Calculated properties

DFT-r2SCAN predicts that trigonal CaMgPH (P3m1) has a V/N of 19 Å³/atom.

G0W0 with spin-orbit coupling gives CsInSbBr7 (Cm) a calculated bandgap of 4.2 eV.

DFT-r2SCAN gives orthorhombic Li2RuONCl5 (Pmn21) a net magnetic moment μ of 0.0 Bohr magnetons per atom.

DFT-PBEsol gives rhombohedral sodium metaborate (NaBO2) (R-3c) a calculated bandgap of 4.1 eV.

Experiment gives CaP2O6 (amorphous) a formation enthalpy of -587 kcal/mol, or -2.828 eV/atom (298 K). DFT-r2SCAN predicts that tetragonal calcium metaphosphate (CaP2O6) (P43212) (spin-paired calculation) has an E_form of -2.7 eV/atom.

DFT-r2SCAN predicts that monoclinic Na2CaB2O5 (C2) has a ρ of 2.48 g/cm^3, a decomposition energy (negative if stable) of 153 meV atom⁻¹ and a cohesive energy (E_coh) of 5.57 eV/atom.

DFT-r2SCAN gives tetragonal Pm2AuZn (P4/mmm) an E_form of -0.6 eV/atom.

r²SCAN+D4 gives AsOBr (P21) a ρ of 3.92 g/cm^3 and a decomposition energy (negative if stable) of 1 meV atom⁻¹.

linear response in r²SCAN gives orthorhombic LaOs2B2 (Fddd) an electron-phonon interaction constant λ of 0.30.

DFT-r2SCAN predicts that orthorhombic Sc2B2O5F2 (Cmmm) has a net magnetic moment μ of 0.0 Bohr magnetons per atom.

r²SCAN, for the best-conducting or the mean polarisation gives cubic perovskite BaMoO3 a lowest plasmon resonance energy (max-conductivity or avg. polarization) of 2.36 eV.

r²SCAN+rVV10 gives orthorhombic NaBe2As2 (Pnma) an E_form of -0.3 eV/atom.